Task: estimate the HSE06 with spin–orbit coupling result for orthorhombic Mg2CuLaS4 (Cmcm, #63).
Answer: intrinsic carrier concentration at 900 K 2.2e+14 cm^-3

Q: What does r2SCAN with spin–orbit coupling give for rhombohedral Ag3YTe3 (R-3, #148)?
A: The Seebeck coefficient Sc of the undoped material at 600 K is -166 μV K⁻¹.

Task: estimate the r2SCAN+rVV10 result for Cmcm YGe3(010) on Pm-3m NdHg(110) (remark: the work of separation and contact potential missed their lab checks).
Answer: contact potential across the interface 1.52 eV

Q: What does r2SCAN give for cubic CoCr (Pm-3m, #221)?
A: The plasma frequency is 5.53 eV, the root-mean-square Fermi velocity is 4.72 ×10⁵ m/s, the product of resistivity and mean free path is 8.02 ×10⁻¹⁶ Ω m² and the current spin polarization is 77 %.

Task: estimate the r2SCAN+rVV10 shifted to the HSE06 gap result for KBa4Cl10 (C2/m).
Answer: direct optical absorption coefficient α at λ = 589 nm 4.7 per μm

Q: What does r2SCAN with spin–orbit coupling give for orthorhombic IrRuFe14 (Cmmm, #65)?
A: The MCA constant is 0.61 MJ/m³, the anisotropy energy E_ani is 0.053 meV per magnetic atom, the magnetocrystalline anisotropy field μ₀H_A is 0.64 T, the magnetic hardness parameter κ is 0.37 and the theoretical (BH)_max is 885 kJ/m³.

Task: estimate the r2SCAN+rVV10 result for CaAgAs(10-10) [P-62m] with a Zr5Al3C(0001) [P63/mcm] overlayer.
Answer: interface dipole barrier -0.09 eV

Task: estimate the r2SCAN result for orthorhombic PtRuMg4La2 (Amm2, #38).
Answer: platinum electric field gradient (Vzz) 29.6 ×10²¹ V/m² and EFG asymmetry (Pt) 0.29